First-principles data

According to r2SCAN meta-GGA, an O atom (bonded to 3 Ga; 3.03 Å from the defect) at an O vacancy holding two H (charge +2; as one H on metal and a hydroxyl; the missing O was bonded to 3 Ga; nearest metals Ga at 1.8 Å, Ga at 1.8 Å, Ga at 2.3 Å, Ga at 2.9 Å and Ga at 3.3 Å) in amorphous Ga₂O₃ (a-Ga₂O₃) (remark: not checked against measurements; a learned potential made the glass; without the cell's charged background, about 0.2 eV higher per unit of positive charge; with the core hole its sign may differ) has an O 1s XPS binding energy shift (initial-state approximation) referenced to the mean of all O sites in the defect-free film of -0.31 eV and an initial-state O 1s core-level binding energy shift relative to the same atom in the defect-free structure of 0.18 eV.